Task: estimate the r²SCAN + transition-state theory with r²SCAN vibrations result for NiSi [Pnma] (0.2 atomic percent excess silicon) (remark: this method missed its lab check on diffusion in compounds; a lower path may exist).
Answer: Arrhenius activation energy of the b-axis net-transport diffusion coefficient (not the tracer one) of Si at 300 °C 1.95 eV, log10 of the mass-transport (non-tracer) diffusion coefficient of Si along the b axis in cm²/s at 100 °C -32.0, log10 of the mass-transport (non-tracer) diffusion coefficient of Si along the b axis in cm²/s at 300 °C -22.6, log10 of the mass-transport (non-tracer) diffusion coefficient of Si along the b axis in cm²/s at 400 °C -20.1, pre-exponential factor of the net-transport (non-tracer) diffusion coefficient of Si along the b axis 3e-06 cm²/s and activation volume ΔV* of the net-transport diffusion coefficient of Si along b (not the tracer coefficient) 0.57 atomic volumes

Task: estimate the PBEsol + transition-state theory with r²SCAN vibrations result for CaSi2 [R-3m] (stoichiometric crystal) (remark: the same calculation in r2SCAN missed its lab check on diffusion in compounds; a lower path may exist).
Answer: E$_a$(Si, ∥ c, 300 °C) for net transport, non-tracer 5.38 eV, log10 of the mass-transport (non-tracer) diffusion coefficient of Si along the c axis in cm²/s at 100 °C -69.6, log10 of the mass-transport (non-tracer) diffusion coefficient of Si along the c axis in cm²/s at 300 °C -44.2 and log10 of the mass-transport (non-tracer) diffusion coefficient of Si along the c axis in cm²/s at 400 °C -37.2

Q: What does r²SCAN + transition-state theory with r²SCAN vibrations give for ZrSi2 [Cmcm] (stoichiometric crystal) (remark: this method missed its lab check on diffusion in compounds; a lower path may exist)?
A: The Arrhenius activation energy of the b-axis net-transport diffusion coefficient (not the tracer one) of Si at 300 °C is 2.71 eV, the log10 of the mass-transport (non-tracer) diffusion coefficient of Si along the b axis in cm²/s at 100 °C is -37.1, the log10 of the mass-transport (non-tracer) diffusion coefficient of Si along the b axis in cm²/s at 300 °C is -24.3, the log10 of the mass-transport (non-tracer) diffusion coefficient of Si along the b axis in cm²/s at 400 °C is -20.7, the pre-exponential factor of the net-transport (non-tracer) diffusion coefficient of Si along the b axis is 0.4 cm²/s and the activation volume ΔV* of the net-transport diffusion coefficient of Si along b (not the tracer coefficient) is 0.96 atomic volumes.

Q: What does PBEsol + transition-state theory with r²SCAN vibrations give for CoSi [P2$_1$3] (0.2 atomic percent excess cobalt) (remark: the same calculation in r2SCAN missed its lab check on diffusion in compounds; a lower path may exist)?
A: The E$_a$ of the net-transport (non-tracer) diffusivity of Si at 300 °C is 2.26 eV.